Computed values

magnesium tin nitride (1 0 0) (Pna2_1), 14.8 Å thick film; HISS (remark: doubtful: it includes the strain energy of another functional's geometry); γ_surf: 1.90 J/m²
Rh4Sn3Sb (Pm), neutral B interstitial, 32-atom cell; r2SCAN+SOC; DOS within ~0.4 eV of E_F: 0.319 states/eV per atom
Ti4MoRu3 (P4/mmm), neutral Mo vacancy, 32-atom cell; r²SCAN; average displacement of first-nearest-neighbor atoms away from the defect site: -0.018 Å; largest displacement magnitude among host-lattice atoms: 0.030 Å
SrRuSi3 (I4mm); GGA-PBEsol; C33: 180.6 GPa; C44: 52.52 GPa; ν_VRH: 0.340
YPtAu2 (I-4m2), neutral platinum-site vacancy, 36-atom simulation cell; SOGGA; DOS within ~0.4 eV of E_F: 0.359 states/eV per atom
PdAgCu4Sn2 (Pm), neutral Sn-on-Cu antisite (site 1 of 4), 32-atom cell; GGA-PBEsol; DOS within ~0.4 eV of E_F: 0.280 states/eV per atom
Ca2ZnNSb (P4/mmm); sX-LDA; calculated band gap: 0.00 eV
CoPd2Se4 (C2/m); GGA-PBEsol; longitudinal sound velocity v_l (polycrystalline): 4.401 km/s; polycrystalline transverse sound velocity: 1.976 km/s; Debye temperature from elastic constants: 256.2 K
YRhPt (Imma), neutral Y-on-Pt antisite, 36-atom cell; HISS; DOS within ~0.4 eV of E_F: 0.546 states/eV per atom
Pt2NiCu5 (11-20) (R3m), 6.6 Å thick film; GGA-PBEsol (remark: doubtful); spin polarisation in the vicinity of the Fermi level: -29.98 %
TaCo5Al4 (P4/mmm), (101) surface, 8.2 Å film; r²SCAN; mean nearest-neighbour distance: 2.450 Å; film thickness measured between the outermost atomic centers: 7.691 Å; smallest interatomic separation: 2.412 Å
Zr5S8 (R-3m), chlorine substitutional on sulfur (4-fold site), sublattice concentration 1/32; r²SCAN (remark: doubtful: the cells may differ in a second way, such as a distortion that only some of them made, so their differences needn't come from the stated change); DOS within ~0.4 eV of E_F: 0.352 states/eV per atom